Compound & Symmetry & System & Functional & Remark & Result \\
\hline
Mg-Zr-Pt-Pd compound MgZrPtPd & F-43m & neutral Pd-on-Pt antisite, 32-atom cell, μ$_{i}$ = μ$_{i}$(pure element) & HSE06 & doubtful: it includes the strain energy of another functional's geometry & formation energy 0.7 eV \\
Sr2CoAuN & P4/mmm & Ag substituting for Au, 1 in 6 & r2SCAN & - & lattice constant a 5.403 Å; lattice constant c 3.526 Å; mean distance from the doped site to its 14 nearest neighbours 3.446 Å; change in volume per atom 0.237 % \\